Task: estimate the transition-state theory on r2SCAN+rVV10 result for tricarbonyl(2,3-dimethylbutadiene)ruthenium adsorbed on OH-terminated amorphous HfO2 (6.7 OH nm⁻²) (1.19 nm² of surface per supercell) (remark: not checked against measurements; one patch of a glass that a learned potential made).
Answer: molecular desorption activation energy from the local Arrhenius slope at 250 °C 0.98 eV, log10(ν_des / s⁻¹) for desorption of the intact molecule at 250 °C 18.3, log10 of the molecular desorption rate constant in s⁻¹ at 150 °C 6.6, log10 of the molecular desorption rate constant in s⁻¹ at 250 °C 8.9, log10 of the molecular desorption rate constant in s⁻¹ at 350 °C 10.4 and log10 of the molecular desorption rate constant in s⁻¹ at 450 °C 11.5

Task: estimate the transition-state theory on r2SCAN+rVV10 result for MoCl5 adsorbed on a full inhibitor layer of p-toluidine (bound by toluidine → C7H8N* + ½ H2; 2.0 per nm²), less one molecule per cell, on bare W(110) (1.48 nm² cell) (remark: not checked against measurements; with estimated vibrations).
Answer: molecular desorption activation energy from the local Arrhenius slope at 400 °C 7.58 eV, log10(ν_des / s⁻¹) for desorption of the intact molecule at 400 °C 18.7, log10 of the molecular desorption rate constant in s⁻¹ at 250 °C -54.4, log10 of the molecular desorption rate constant in s⁻¹ at 400 °C -38.1 and log10 of the molecular desorption rate constant in s⁻¹ at 550 °C -27.8

Task: estimate the transition-state theory on optB88-vdW//r2SCAN+rVV10 result for bis(ethylcyclopentadienyl)ruthenium adsorbed on a full inhibitor layer of HCOOH (bound by HCOOH + OH* → CHO2* + H2O; 4.1 per nm²) on OH-terminated amorphous SiO2 (4.1 OH nm⁻²) (1.45 nm² of surface per supercell) (remark: not checked against measurements; one patch of a glass that a learned potential made; the slab has a lower form; with estimated vibrations).
Answer: molecular desorption activation energy from the local Arrhenius slope at 250 °C 0.94 eV, log10 of the molecular desorption rate constant in s⁻¹ at 150 °C 7.0, log10 of the molecular desorption rate constant in s⁻¹ at 250 °C 9.2 and log10 of the molecular desorption rate constant in s⁻¹ at 350 °C 10.6

Q: What does transition-state theory on optB88-vdW//r2SCAN+rVV10 give for WF6 adsorbed on a full inhibitor layer of acetylacetone (enol) (bound by Hacac + NH2* → C5H7O2* + NH3; 3.4 per nm²), less one molecule per cell, on a-Si3N4 surface bearing 4.3 NH2 groups and 4.3 NH groups per nm² (1.16 nm² of surface per supercell) (remark: not checked against measurements; one patch of a glass that a learned potential made; the slab has a lower form; with estimated vibrations)?
A: The molecular desorption activation energy from the local Arrhenius slope at 400 °C is 0.46 eV, the log10 of the molecular desorption rate constant in s⁻¹ at 250 °C is 11.0, the log10 of the molecular desorption rate constant in s⁻¹ at 400 °C is 12.1 and the log10 of the molecular desorption rate constant in s⁻¹ at 550 °C is 12.7.

Q: What does transition-state theory on r2SCAN+rVV10 give for HfCl4 adsorbed on a full inhibitor layer of pyridine (bound by pyridine → pyridine*; 2.5 per nm²) on clean Ru(0001) (1.57 nm² of surface per supercell) (remark: not checked against measurements; the inhibitors move aside, over an unknown barrier; with estimated vibrations)?
A: The molecular desorption activation energy from the local Arrhenius slope at 250 °C is 1.40 eV, the log10(ν_des / s⁻¹) for desorption of the intact molecule at 250 °C is 17.6, the log10 of the molecular desorption rate constant in s⁻¹ at 150 °C is 0.9, the log10 of the molecular desorption rate constant in s⁻¹ at 250 °C is 4.1 and the log10 of the molecular desorption rate constant in s⁻¹ at 350 °C is 6.3.

Task: estimate the transition-state theory on r2SCAN+rVV10 result for tetrakis(dimethylamido)hafnium adsorbed on a full inhibitor layer of aniline (bound by aniline + OH* → C6H6N* + H2O; 4.5 per nm²), less one molecule per cell, on amorphous Al2O3 with 7.2 OH per nm² (1.11 nm² cell) (remark: not checked against measurements; one patch of a glass that a learned potential made; the slab has a lower form; with estimated vibrations).
Answer: molecular desorption activation energy from the local Arrhenius slope at 250 °C 0.64 eV, log10(ν_des / s⁻¹) for desorption of the intact molecule at 250 °C 19.1, log10 of the molecular desorption rate constant in s⁻¹ at 150 °C 11.4 and log10 of the molecular desorption rate constant in s⁻¹ at 250 °C 12.9

Task: estimate the transition-state theory on r2SCAN+rVV10 result for MoO2Cl2 adsorbed on a full inhibitor layer of diethyl sulfide (bound by Et2S → C2H5S* + C2H5*; 2.2 per nm²), less one molecule per cell, on bare (100) face of TiN (1.78 nm² of surface per supercell) (remark: not checked against measurements; with estimated vibrations).
Answer: molecular desorption activation energy from the local Arrhenius slope at 400 °C 4.46 eV, log10(ν_des / s⁻¹) for desorption of the intact molecule at 400 °C 19.1, log10 of the molecular desorption rate constant in s⁻¹ at 250 °C -23.9, log10 of the molecular desorption rate constant in s⁻¹ at 400 °C -14.3 and log10 of the molecular desorption rate constant in s⁻¹ at 550 °C -8.2

Q: What does transition-state theory on ωB97M-V//r2SCAN+rVV10 give for bis(tert-butylimido)bis(dimethylamido)molybdenum adsorbed on hydroxylated ZrO2(-111) in the monoclinic phase, with 4.5 bridging OH/nm² (1.33 nm² of surface per supercell) (remark: not checked against measurements; includes a rearrangement of the surface)?
A: The molecular desorption activation energy from the local Arrhenius slope at 250 °C is 2.34 eV, the log10 of the molecular desorption rate constant in s⁻¹ at 150 °C is -3.4, the log10 of the molecular desorption rate constant in s⁻¹ at 250 °C is 2.0, the log10 of the molecular desorption rate constant in s⁻¹ at 350 °C is 5.6 and the log10 of the molecular desorption rate constant in s⁻¹ at 450 °C is 8.2.

Q: What does transition-state theory on optB88-vdW//r2SCAN+rVV10 give for tricarbonyl(trimethylenemethane)ruthenium adsorbed on a full inhibitor layer of acetylacetone (enol) (bound by Hacac + OH* → C5H7O2* + H2O; 2.0 per nm²), less one molecule per cell, on OH-terminated amorphous TiO2 (4.1 OH nm⁻²) (1.46 nm² of surface per supercell) (remark: not checked against measurements; one patch of a glass that a learned potential made; with estimated vibrations)?
A: The molecular desorption activation energy from the local Arrhenius slope at 250 °C is 0.85 eV, the log10 of the molecular desorption rate constant in s⁻¹ at 150 °C is 7.4, the log10 of the molecular desorption rate constant in s⁻¹ at 250 °C is 9.4 and the log10 of the molecular desorption rate constant in s⁻¹ at 350 °C is 10.7.